First-principles data

1. Cl on Se's site beside Cl on Se's site across the layer in free-standing monolayer 2H-WSe2: rev-vdW-DF2 (remark: such values missed their lab check) transition level ε(+2/+1) measured from the VBM 0.12 eV, transition level ε(+2/+1) measured down from the CBM 1.48 eV, CTL (+2/+1) w.r.t. vacuum -5.19 eV, transition level ε(+1/0) measured from the VBM 0.40 eV, transition level ε(+1/0) measured down from the CBM 1.20 eV, CTL (+1/0) w.r.t. vacuum -4.92 eV
2. atomic tungsten adsorbed on suspended monolayer 2H-WS2 subjected to 4% equibiaxial tension: HSE06 (remark: the adatom has sunk in, nearly as a split interstitial; the same atoms are lower as another defect; a charge is only barely stable; such values missed their lab check) transition level ε(+1/0) measured from the VBM 0.08 eV, transition level ε(+1/0) measured down from the CBM 1.30 eV, CTL (+1/0) w.r.t. vacuum -5.81 eV
3. zincblende GaP, P self-interstitial (P_i), overall spin moment 0 μB when the defect charge is +1, 1 μB when it is 0, metastable arrangement when it is +1: HSE06 transition level ε(+1/0) measured from the VBM 0.45 eV, transition level ε(+1/0) measured down from the CBM 1.81 eV
4. interstitially incorporated Ni in amorphous Y2Si2O7, cell average, taking the minimum-energy configuration from each cell: PBEsol on r2SCAN geometries (remark: not checked against measurements; a learned potential made the glass) transition level ε(+3/+2) measured from the VBM 0.50 eV, transition level ε(+2/+1) measured from the VBM 1.53 eV, transition level ε(+1/0) measured from the VBM 2.25 eV, transition level ε(0/−1) measured from the VBM 3.24 eV
5. zinc-blende SiGe (F-43m), P on Si's site next to a vacancy of Si, an ordered alloy, net spin 0 μB at charge +1 and 1 μB at charge 0: DD-r2SCAN (remark: the same atoms are lower as another defect; the spin is unsure) transition level ε(+1/0) measured from the VBM 0.09 eV, transition level ε(+1/0) measured down from the CBM 1.01 eV
6. wurtzite ZnO (P6_3mc), P substituting for O (P_O), spin magnetic moments of 1 and 0 μB in charge states +4 and +3, respectively: DD-r2SCAN (remark: it has rearranged away from the named sites; one charge is never the lowest (negative U); the same atoms are lower as another defect; an unsure charge correction) transition level ε(+4/+3) measured from the VBM 1.37 eV, transition level ε(+4/+3) measured down from the CBM 1.98 eV
7. Si2N2O (Cmc21), Sc on Si's site, net spin 1 μB at charge 0 and 0 μB at charge -1: HISS (remark: this method missed its lab check) transition level ε(0/−1) measured from the VBM 1.32 eV, transition level ε(0/−1) measured down from the CBM 6.11 eV
8. ordered Hf0.5Zr0.5O2 (Cmmm), As substituting for O (As_O), 4g site, 1 × Hf + 2 × Zr at avg. 2.10 Å: r2SCAN with HSE06 band edges (remark: a charge may not be stable; an unsure finite-size correction; the carriers may be the host's own; the host's gap may be too narrow; this method missed its lab check) transition level ε(+7/+5) measured from the VBM 0.23 eV, transition level ε(+7/+5) measured down from the CBM 5.07 eV
9. gold ad-atom on a free-standing BiOCl sheet one layer thick: r2SCAN+rVV10 (remark: a shallow level, mostly set by the cell's size; depends on the cell's size; the same atoms are lower as another defect; one charge is never the lowest in HSE06 (negative U); such values missed their lab check) transition level ε(+1/0) measured from the VBM 3.06 eV, transition level ε(+1/0) measured down from the CBM 0.14 eV, CTL (+1/0) w.r.t. vacuum -4.65 eV
10. o-HfO2 (Pca2_1), Si substituting for Hf next to Ti substituting for Hf (Si_Hf–Ti_Hf), global-minimum configuration found for each charge state: HSE06 (remark: not checked against measurements) transition level ε(0/−1) measured from the VBM 3.89 eV, linear pressure coefficient of ε(0/-1) − E_VBM 4 meV/GPa, d[EC − ε(0/-1)]/dP 5 meV/GPa
11. rutile TiO2 (P4_2/mnm), Os substituting for Ti (Os_Ti), spin magnetic moments of 2 and 3 μB in charge states +2 and +1, respectively: HSE06 (remark: depends on the cell's size) transition level ε(+2/+1) measured from the VBM 1.29 eV, transition level ε(+2/+1) measured down from the CBM 2.13 eV
12. rutile GeO2 (P42/mnm), Nb on Ge's site, net spin 0 μB at charge +1 and 1 μB at charge 0: HISS (remark: this method missed its lab check) transition level ε(+1/0) measured from the VBM 3.34 eV, transition level ε(+1/0) measured down from the CBM 1.70 eV
13. 4H-SiC, As substituting for Si next to vanadium substituting for Si, global-minimum configuration found for each charge state: DD-r2SCAN (remark: the pair may not be bound; not checked against measurements) transition level ε(+2/+1) measured from the VBM 0.72 eV, linear pressure coefficient of ε(+2/+1) − E_VBM 10 meV/GPa, d[EC − ε(+2/+1)]/dP -7 meV/GPa
14. zircon (ZrSiO4), Cu substituting for Zr (Cu_Zr): G0W0@r2SCAN + r2SCAN relaxation energies (remark: less sure for a partly filled d or f shell; an unsure finite-size correction; the host's gap may be too narrow; a doubtful quasiparticle; not converged with the cell's size; not checked against measurements) transition level ε(−2/−3) measured from the VBM 6.75 eV
15. rhombohedral perovskite LaAlO3, Co substituting for Al (Co_Al), overall spin moment 0 μB when the defect charge is 0, 1 μB when it is -1, metastable arrangement when it is -1: r2SCAN (remark: a lower electronic state was found; this method missed its lab check) transition level ε(0/−1) measured from the VBM 2.83 eV, transition level ε(0/−1) measured down from the CBM 1.56 eV
16. single Tl impurity atom in fluorosilicate glass (FSG) (SiOF) with 7% F, cell average, taking the minimum-energy configuration from each cell: r2SCAN (remark: not checked against measurements; the glass is a bond-switching model) transition level ε(+1/0) measured from the VBM 5.34 eV
17. MgZn7Se8 (F-43m), Nb on Zn's site, an ordered alloy, on the 4b site with 4 Se neighbours at a mean 2.47 Å: HSE06 (remark: less sure for a partly filled d or f shell; a charge may not be stable; the host's gap may be too narrow) transition level ε(+3/+2) measured from the VBM 0.02 eV, transition level ε(+3/+2) measured down from the CBM 2.48 eV
18. zincblende ZnS (F-43m), P substituting for Zn (P_Zn): r2SCAN with HSE06 band edges (remark: the host's gap may be too narrow) transition level ε(+1/0) measured from the VBM 1.81 eV, transition level ε(+1/0) measured down from the CBM 1.56 eV, transition level ε(0/−1) measured from the VBM 2.61 eV, transition level ε(0/−1) measured down from the CBM 0.77 eV [experiment: ZnS (phase not stated): defect level above the valence band 550 meV (for P, acceptor)]
19. MgAl2O4 spinel, Pt substituting for Mg (Pt_Mg): r2SCAN with HSE06 band edges (remark: spin-orbit coupling matters here, and is left out; less sure for a partly filled d or f shell; an unsure finite-size correction; the host's gap may be too narrow) transition level ε(+3/+2) measured from the VBM 0.84 eV, transition level ε(+3/+2) measured down from the CBM 6.34 eV
20. ordered In0.25Al0.75As (P-43m), interstitial Ru atom (Ru_i), atomically ordered alloy: r2SCAN with HSE06 band edges (remark: a lower state may be missing; less sure for a partly filled d or f shell; a charge may not be stable) transition level ε(0/−2) measured from the VBM 1.97 eV, transition level ε(0/−2) measured down from the CBM 0.18 eV
21. B1 MgO, Ag substituting for Mg (Ag_Mg), spin magnetic moments of 1 and 0 μB in charge states 0 and -1, respectively: HSE06 transition level ε(0/−1) measured from the VBM 2.64 eV, transition level ε(0/−1) measured down from the CBM 3.90 eV
22. ordered ZnSe0.25S0.75 (P-43m), interstitial O atom (O_i), atomically ordered alloy: r2SCAN with HSE06 band edges (remark: a lower state may be missing; the host's gap may be too narrow) transition level ε(+1/0) measured from the VBM 0.39 eV, transition level ε(+1/0) measured down from the CBM 2.64 eV, transition level ε(0/−2) measured from the VBM 1.78 eV, transition level ε(0/−2) measured down from the CBM 1.25 eV
23. baddeleyite (ZrO2), Se substituting for O (Se_O), O site, CN = 3 (Zr), d_avg = 2.09 Å, M = 0 μB (q = +4), 1 μB (q = +3), metastable at q = +4: HISS (remark: it has rearranged away from the named sites; one charge is never the lowest (negative U); this method missed its lab check) transition level ε(+4/+3) measured from the VBM 2.73 eV, transition level ε(+4/+3) measured down from the CBM 3.41 eV
24. an adatom of Pd on free-standing monolayer 1T-SnSe2: HSE06 (remark: depends on the cell's size; the adatom has sunk in, nearly as a split interstitial; the defect holds the carrier little better than the perfect sheet does; such values missed their lab check) transition level ε(+2/+1) measured from the VBM -0.40 eV, transition level ε(+2/+1) measured down from the CBM 1.92 eV, CTL (+2/+1) w.r.t. vacuum -6.98 eV